Simulation summary

compound	space group	functional	result
CaCrO4 (calcium chromate)	Cmcm, orthorhombic	DFT-r2SCAN	VB1–VB2 splitting 0.00 eV
CsKReS4	P21/m	r2SCAN+rVV10	shortest Re–S bond length 2.17 Å; shortest K–S bond length 3.16 Å; shortest Cs–S bond length 3.51 Å